LDA run on Mn7 Pd1 in Im-3m, No. 229 finished: total magnetic moment per atom = 3.2 μ_B/atom